Simulation summary

We ran r2SCAN on BaSeO2(SO4) [P21] and found that its net moment is 0.00 μB/atom. When the (101̄2) facet of Mn₂Co₃NiSi₃ [P6₃/mcm, #193] is calculated with r2SCAN, the surface energy is 1.67 J/m2.